T-phase (P42/nmc) Hf0.5Zr0.5O2 (001) film with 6 layers of metal ions and vacuum on both sides, 3.6 x 3.6 x 5.2 Å reference cell for hkl, interleaved Hf and Zr planes, top and bottom surfaces each with 4 H2O adsorbed per 26 Å² cell by LDA on r²SCAN+rVV10 geometries (remark: the same calculation in r2SCAN+rVV10 missed its lab check; it may have no barrier to the lower form; only metastable) -> surface energy γ (mean of both faces, relative to the crystal and free H2O at 0 K) -1.8 J/m^2
a free-standing (01-11) film of 6 cation layers cut from hexagonal (P-3m1) La2O3, indexed on a 3.9 × 3.9 × 6.1 Å cell, 2×1 cell, with 2 × (O added as a peroxide) on each face per 55 Å² cell by one-shot HSE06 on r²SCAN+rVV10 orbitals and geometries (remark: not checked against measurements) -> surface energy γ (mean of both faces, relative to the crystal and free O2 at 0 K) 0.5 J/m^2, ΔE with bulk hexagonal (P-3m1) and free O2 at 0 K as references 145.1 meV per cation, chemisorption energy per O from O2 as a peroxo species on the bare film (negative when favoured) -0.280 eV, ionisation potential shift relative to the clean slab (measured from the bulk valence band maximum, averaged over the two faces) 0.94 eV
free-standing (201) slab of antipolar orthorhombic (Pbca) ZrO2 with 12 cation layers, indices in the a, b, c = 10.1, 5.3, 5.1 Å setting, adsorbate-free by r²SCAN on r²SCAN+rVV10 geometries (remark: not checked against measurements) -> surface energy γ (mean of both faces) 1.5 J/m^2, energy above the bulk monoclinic (P21/c) polymorph 338.6 meV per cation, energy of the uncleaved crystal above the bulk monoclinic phase (space group P21/c) 39.8 meV per cation, magnitude of the vacuum-level offset between the two faces 0.00 eV